According to HSE06, interstitial Li in bixbyite In2O3 (Ia-3) (charge +1) has a Li–In distance (2nd to 5th nearest In atoms) of 2.66 Å, a radial force constant kr between Li and each of the 2nd to 5th closest neighbouring In atoms of 2.7 eV/Å², a distance from Li to each of its 5th through 6th closest O neighbors of 2.66 Å and a radial spring constant between lithium and the 5th to 6th closest oxygen atoms of -0.8 eV/Å².